First-principles data

According to PBEsol, Ni₃Cu (R3̄m, rhombohedral) has a density of electronic states g(E) within roughly 0.2 eV on either side of the Fermi level of 1.376 states/eV per atom, a mean Fermi speed of 2.483 10⁵ m/s, a spin polarization near the Fermi level of -71.64 % and a maximum site-projected spin moment of 0.630 μB.

According to HSE06, Li₆TaBiO₈ (Fmm2, orthorhombic) has a heat of formation of -2.04 eV/atom.